Computed values

Compound	Space group	System	Method	Remark	Result
reaction IrCp(CO)2* → IrCp(CO)* + CO* on Ir(111) precovered with 1.2 (Cp) per nm²	-	A = 1.61 nm²	harmonic transition-state theory on rev-vdW-DF2	this method missed its lab check on clean surfaces' barriers; an adsorbate's ring lies on the surface, and has nearly left its metal; may be too fast, as any rise to the separated fragments isn't counted	log10 of the rate constant of the forward reaction in s⁻¹ at 200 °C 9.0; log10 of the rate constant of the forward reaction in s⁻¹ at 300 °C 9.7; log10 of the rate constant of the forward reaction in s⁻¹ at 400 °C 10.2
stack of HfO2 (monoclinic, (010) orientation) between TiN(001) electrodes with its oxygen content raised by 7.5 atoms/nm²	-	N vacancy (4.4 Å into the electrode from the electrode's outer plane; nearest its centre are Ti at 2.2 Å, Ti at 2.2 Å and Ti at 2.3 Å) in a stack	PBEsol on r²SCAN geometries	atoms' shifts narrowly missed their lab check; one small model of the interface	defect-induced initial-state Ti 2p binding-energy shift averaged over 2 atoms 2.2 Å from the defect center -0.24 eV; defect-induced initial-state Ti 2p binding-energy shift averaged over 2 atoms 2.3 Å from the defect center -0.27 eV; initial-state Ti 2p BE with the defect minus that without it, for one atom 2.4 Å from the defect center -0.17 eV; initial-state Ti 2p BE with the defect minus that without it, for one atom 2.5 Å from the defect center -0.12 eV; initial-state N 1s BE with the defect minus that without it, for one atom 2.8 Å from the defect center -0.05 eV; defect-induced ΔEB(N 1s) (initial state, one atom 2.9 Å from the defect center, lower of 2 distinct values there) -0.02 eV
4H-SiC	P63mc	B on Si's site next to vanadium (V, which isn't a vacancy) on Si's site, 4H polytype, charge 0, on the Si site with 4 C at 1.89 to 1.90 Å and the Si site with 4 C at 1.88 to 1.89 Å	r2SCAN meta-GGA	such values missed their lab check	ΔEB(C 1s) w.r.t. perfect bulk (initial-state approx., 1 atom, 1.1 Å from defect center) 0.23 eV; ΔEB(C 1s) w.r.t. perfect bulk (initial-state approx., 1 atom, 1.9 Å from defect center) -0.01 eV; C 1s binding-energy shift from the defect-free crystal in the initial-state approximation (average of 2 atoms 2.5 Å from the defect center) 0.26 eV; Si 2p binding-energy shift from the defect-free crystal in the initial-state approximation (average of 2 atoms 2.6 Å from the defect center) 0.04 eV; C 1s binding-energy shift from the defect-free crystal in the initial-state approximation (average of 2 atoms 2.8 Å from the defect center) -0.16 eV; ΔEB(C 1s) w.r.t. perfect bulk (initial-state approx., 1 atom, 3.3 Å from defect center) 0.33 eV
amorphous In-Ga oxide (In:Ga = 2:1)	-	O atom (bonded to 2 In and 2 Ga at 1.82 to 2.53 Å), defect-free, quenched sample 6	r²SCAN with semicore states	such values missed their lab check; a learned potential made the glass	electric quadrupole coupling constant C_Q of the O-17 nucleus -3.10 MHz
monoclinic zirconium(IV) oxide	#14	vacancy-Nb pair (Va_O–Nb_Zr), charge 0, spin 1/2, on the O site with 4 Zr at a mean 2.21 Å, about C1 symmetry, nucleus: Zr with 7 O at 2.05 to 2.28 Å, 3.41 Å from the atom with the most spin	r²SCAN on HSE06 geometries	-	spin-up minus spin-down electron count in the atom's Voronoi cell 0.010 electrons
amorphous SiO2 with 2.1 OSiMe3 and 2.1 OH per nm²	-	one impact of a neutral 25 eV Ar atom, incident along the normal, on a line that passes 1.65 Å from H 1.5 Å above the top and 0.92 Å from O 1.2 Å below the top, slab at 0 K, at the moment of the greatest force on the projectile	r2SCAN meta-GGA	not checked against measurements; one trajectory, not a mean; a learned potential made the glass	relative potential energy (reference: substrate at rest, projectile far from the surface) 6.90 eV
LaCl3(10-10)	-	reaction La* + 3 Cl* + 3 NH3(g) → La vacancy + La(NH2)3(g) + 3 HCl(g) at a top La atom (originally bonded to 8 Cl), 1.96 nm² cell	r²SCAN+rVV10	this method missed its lab check on which materials etch	total reaction energy per atom removed 9.56 eV
H-passivated Si(100)-2×1 (one H on every dimer atom) after an uptake of 2.5 HCl/nm²	-	recoil ejection of SiHCl from the surface, recoil group: whole SiHCl, direction: outward normal, Si-Si bonds to surface: 2, depth of group's Si below highest atom: 3.12 Å, cell: 1.18 nm², temperature: 0 K	r2SCAN meta-GGA	on a coarse k-mesh that may miss the band edges	calculated slab band gap before the recoil 1.88 eV
alpha-aluminum(III) oxide	#167	Y-Mg pair (Y_Al–Mg_Al), charge -1, atom: Mg with 6 O at 1.92 to 2.11 Å, part of the defect	HSE06 ΔSCF on r²SCAN geometries	such values missed their lab check, which had only other elements; the frozen core may make Mg's shifts 10 to 20% too large	Mg 2p binding energy minus that of magnesium substituting for aluminum in charge state -1 0.03 eV
the reaction SiI2* → SiI* + I* on Co/Si-terminated CoSi2(110)	-	-	rev-vdW-DF2	-	I-Si bond length in the transition state (breaking bond) 3.32 Å; abs(ν_imag) at the TS, rigid slab 54 cm-1; Q_ads^TS (Bader, net) -0.05 e; ZPE difference between transition state and initial state 0.00 eV
gallium mononitride	#186	Cu_Ga at an (a+c)-type threading mixed dislocation, b = (1/3)⟨11-23⟩, u = [0001], gliding on (1-100), lowest-energy core of those found, linear defect density 1/(10.4 Å)	r2SCAN meta-GGA	this method missed its lab check in Si; may not be converged with the cell's size	binding energy to the dislocation in charge state -1 (positive = attractive) 2.13 eV; binding energy to the dislocation in charge state 0 (positive = attractive) 2.33 eV; binding energy to the dislocation in charge state -2 (positive = attractive) 2.18 eV
atomic H adsorbed on Si-terminated MnP-type RhSi(011) (axes b < a < c) precovered with 15.2 H per nm²	-	A = 1.58 nm²	RPBE//rev-vdW-DF2	the same calculation in rev-vdW-DF2 missed its lab check on clean surfaces	formation energy relative to H2(g) 0.16 eV; shift in adsorption energy vs. the clean surface (positive if weaker) 0.38 eV